Calculated properties

With SCAN, we obtain for La in Im-3m a D(E) averaged from about 0.2 eV below to about 0.2 eV above E_F of 2.714 states/eV per atom and a mean Fermi speed of 2.998 10⁵ m/s. With DFT (PBEsol), we obtain for VCuBr2F in #10 (at 5 GPa) a D(E) averaged from about 0.2 eV below to about 0.2 eV above E_F of 0.441 states/eV per atom, an electron spin polarization in an energy window around E_F of 97.08 % and a maximum spin magnetic moment on a single atom of 2.420 μB.